Within r2SCAN meta-GGA, HfTiAs in Pnma is found to have an enthalpy of formation of -1.00 eV/atom.
monoclinic V2TeSe3 in Pm was studied in r²SCAN+rVV10, where its enthalpy of formation equals -0.77 eV/atom.
Within r2SCAN meta-GGA, tetragonal SrCr2O7 in P42/nmc is found to have an enthalpy of formation of -2.21 eV/atom.
cubic CaCrF6 in Fm-3m was studied in r²SCAN+U, where its enthalpy of formation equals -3.26 eV/atom.
trigonal BaTaSbO6 in P-31c was studied in r2SCAN meta-GGA, where its enthalpy of formation equals -2.64 eV/atom.
tetragonal Ca2Ag3Zn4In in P-4m2 was studied in r2SCAN meta-GGA, where its enthalpy of formation equals -0.22 eV/atom.
Fe2Co3Pt4 in C2/m was studied in r2SCAN meta-GGA, where its enthalpy of formation equals -0.22 eV/atom.
Within r²SCAN+rVV10, monoclinic Sn5S2I6 in C2/m is found to have an enthalpy of formation of -0.53 eV/atom.
Within r2SCAN meta-GGA, monoclinic Fe3Ni2Pt4 in C2/m is found to have an enthalpy of formation of -0.27 eV/atom.
rhombohedral Na2ZrPoO6 in R-3 was studied in r2SCAN meta-GGA, where its enthalpy of formation equals -2.01 eV/atom.
Within r2SCAN meta-GGA, Ca8Si11 in Imm2 is found to have an enthalpy of formation of -0.49 eV/atom.
Within r2SCAN meta-GGA, monoclinic Mg3PdIn in C2/m is found to have an enthalpy of formation of -0.37 eV/atom.
rhombohedral Cs2SrU3Se8 in R3m was studied in r²SCAN+rVV10, where its enthalpy of formation equals -1.66 eV/atom.
hexagonal La6PtBi2 in P-62m was studied in r²SCAN+rVV10, where its enthalpy of formation equals -0.88 eV/atom.
rhombohedral Mg3Rh3Sn in R-3m was studied in r2SCAN meta-GGA, where its enthalpy of formation equals -0.58 eV/atom.
monoclinic PdRh2Te4 in C2/m was studied in r2SCAN meta-GGA, where its enthalpy of formation equals -0.42 eV/atom.